Q: What does ωB97X-D3(BJ) give for gaseous Sc(SH)3⁺ (doublet, cation of: tris(sulfanyl)scandium)?
A: The Hirshfeld charge on the Sc atom is 0.81 e, the least positive Hirshfeld charge on one sulfanyl ligand is -0.04 e, the most positive Hirshfeld charge on one sulfanyl ligand is 0.12 e, the Hirshfeld spin population on the Sc atom is 0.01, the lowest Hirshfeld spin population on one sulfanyl ligand is 0.00 and the highest Hirshfeld spin population on one sulfanyl ligand is 0.50.

Task: estimate the ωB97X-D3(BJ) result for gaseous ScH(vinyl)2⁻ (doublet, rearranged, anion of: hydridodivinylscandium).
Answer: Hirshfeld charge on the Sc atom 0.18 e and Hirshfeld spin population on the Sc atom 0.91

Q: What does ωB97X-D3(BJ) give for gaseous ScCl3(PH3)⁺ (doublet, cation of: trichloro(phosphine)scandium)?
A: The Hirshfeld charge on the Sc atom is 0.73 e, the Hirshfeld charge on each Cl atom is -0.10 e, the Hirshfeld charge on the phosphine ligand is 0.58 e, the Hirshfeld spin population on the Sc atom is 0.03, the Hirshfeld spin population on each Cl atom is 0.14 and the Hirshfeld spin population on the phosphine ligand is 0.55.

Q: What does ωB97X-D3(BJ) give for gaseous ScI2⁻ (singlet, anion of: scandium diiodide)?
A: The Hirshfeld charge on the Sc atom is -0.17 e and the Hirshfeld charge on each I atom is -0.41 e.

Task: estimate the ωB97X-D3(BJ) result for gaseous ScCl2(SH) (name: dichloro(sulfanyl)scandium).
Answer: Hirshfeld charge on the Sc atom 0.66 e, Hirshfeld charge on each Cl atom -0.24 e and Hirshfeld charge on the sulfanyl ligand -0.17 e

Task: estimate the ωB97X-D3(BJ) result for gaseous ScCl3(NHMe2)⁺ (doublet, in loosely held pieces, cation of: trichloro(dimethylamine)scandium).
Answer: Hirshfeld charge on the Sc atom 0.74 e, least positive Hirshfeld charge on one Cl atom -0.22 e, most positive Hirshfeld charge on one Cl atom -0.17 e, Hirshfeld spin population on the Sc atom 0.00, lowest Hirshfeld spin population on one Cl atom 0.00 and highest Hirshfeld spin population on one Cl atom 0.01

Q: What does ωB97X-D3(BJ) give for gaseous ScMe3 (name: trimethylscandium)?
A: The Hirshfeld charge on the Sc atom is 0.80 e and the Hirshfeld charge on each methyl ligand is -0.27 e.